First-principles data

Q: What does PET-OMAD-S (machine-learned potential) give for HgCu2GeSe3Te (Cm, No. 8)?
A: The Hill-averaged shear modulus GH is 20.09 GPa, the Young's modulus (Voigt–Reuss–Hill average) is 54.14 GPa, the max. Γ phonon freq. (computed cell) is 247.6 cm-1, the VRH Poisson's ratio is 0.347, the aggregate compressional wave velocity VP is 3.604 km s⁻¹ and the polycrystalline shear wave velocity is 1.743 km s⁻¹.

Task: estimate the PET-MAD-S 1.6 (machine-learned potential) result for B2PAs (P-4m2, No. 115) (at 8 gigapascals).
Answer: direction-averaged lattice contribution to the thermal conductivity at 300 K 459.5 W/(m K), κL perpendicular to c at 300 K 493.5 W/(m K), lattice thermal conductivity κL along c at 300 K 391.6 W/(m K) and mean κ_lat of the monoisotopic crystal at T = 300 K 494.7 W/(m K)

Task: estimate the WC result for AuCaBaAs (F-43m, No. 216).
Answer: directionally averaged hole effective mass (harmonic mean) 0.240 mₑ, Hill-averaged shear modulus GH 18.88 GPa, Young's modulus (Voigt–Reuss–Hill average) 50.09 GPa, elastic modulus C11 94.96 GPa and elastic modulus C12 24.73 GPa

Task: estimate the PET-OMAD-S (machine-learned potential) result for MgZr2Al (P4/mmm).
Answer: Hill-averaged shear modulus GH 35.36 GPa, Young's modulus (Voigt–Reuss–Hill average) 92.62 GPa, elastic modulus C11 127.5 GPa, elastic modulus C12 64.86 GPa, elastic modulus C13 60.98 GPa and elastic modulus C33 106.0 GPa